Q: What does HSE06@PBE give for Y<sub>2</sub>O<sub>2</sub>Se (yttrium oxyselenide) [P-3m1] ([0001] axis strained uniaxially by +1%)?
A: The calculated band gap is 3.1 eV.

Q: What does DFT-LDA give for Co<sub>4</sub>Mn<sub>3</sub> [R-3m] ((0001) in-plane biaxial strain of -3%)?
A: The calculated band gap is 0.0 eV.

Q: What does HSE06@PBE give for GaInPAs [R3m] ((0001) in-plane biaxial strain of +2%) (remark: doubtful: a single step from semilocal orbitals may not be sound here)?
A: The calculated band gap is 0.2 eV.

Q: What does HSE06@PBE give for a 2D slab of Pt₃TeSSe₄ (uniaxial strain of +1.6% parallel to the shortest primitive vector, no Poisson relaxation)?
A: The calculated band gap is 1.7 eV.